Formula; Symmetry; Theory; Remark; Formation energy referenced to the I4̄ phases of Na₂CuPS₄ and Li₂CuPS₄ [meV per atom]
CuLiNaPS₄; #82; DFT-LDA; doubtful: the cell and its end members may not have kept one structure; -12.68